Simulation summary

## trigonal Zn<sub>7</sub>PbO<sub>8</sub> in P3m1, trigonal
DFT-PBEsol results
electron effective mass: 0.64 m₀